First-principles data

With HSE06, we obtain for the (110) surface of Hf3Cu (space group P4/mmm) (11.0 Å film) a theoretical VBM–CBM gap of 0.00 eV.

Calculations on a neutral magnesium vacancy (site 5 of 5) in Mg15 Sc1 (space group No. 187) (supercell of 48 atoms) with HSE12s yield a D(E) averaged from about 0.4 eV below to about 0.4 eV above E_F of 0.413 states/eV per atom.